Simulation summary

| Compound | Symmetry | Case | Functional | Result |
|---|---|---|---|---|
| In2Ga3YN6 | P3m1 | -1.5% biaxial strain in the (0001) plane | PET-MAD-S 1.6+D3(BJ) (machine-learned potential) | energy relative to the unstrained cell 5.474 meV/atom; mean in-plane stress, positive in tension -4.358 GPa |
| TiW | #221 | -2.4% uniaxial strain along [111] | EAM (force field) | energy relative to the unstrained cell 10.36 meV/atom; uniaxial stress, positive in tension -8.594 GPa |
| Hf<sub>2</sub>Mo<sub>2</sub>CN | #65 | +1% biaxial strain in the (010) plane | MACE-MPA-0 (machine-learned potential) | energy relative to the unstrained cell 3.610 meV/atom; mean in-plane stress, positive in tension 4.024 GPa |
| V6Cu2CO | P4/mmm | -1.5% biaxial strain in the (001) plane | PET-OMAD-S (machine-learned potential) | energy relative to the unstrained cell 7.040 meV/atom; mean in-plane stress, positive in tension -6.676 GPa |